Calculations on the H–Ta complex (H_i–Ta_Hf) in m-hafnium oxide (lowest-energy configuration for each charge state) with DFT (r2SCAN) (remark: not checked against measurements) yield a relaxation volume ΔV_rel of the -1 charge state, Fermi energy at the valence band edge of 1.9 Å³ and a relaxation volume for q = -1, E_F at the CBM of 1.0 Å³.
With DD-r²SCAN, we obtain for Mg on Si's site next to N on C's site in 4H-SiC (P63mc) (in its lowest form at each charge) (remark: not checked against measurements) a relaxation volume ΔV_rel of the +1 charge state, Fermi energy at the valence band edge of 4.2 Å³, a relaxation volume for q = +1, E_F at the CBM of 4.7 Å³, a linear strain dependence of the formation energy under in-plane biaxial tension on (001), defect charge +1, Fermi level pinned at the valence band edge of -190 meV/%, a strain derivative of the defect formation energy for uniaxial stress along [100] (tensile strain positive), charge state +1, E_F at the VBM, minimum over defect orientations of -100 meV/% and a maximum strain derivative of the defect formation energy over orientations, uniaxial tension along [100], charge state +1, Fermi level at the VBM of -26 meV/%.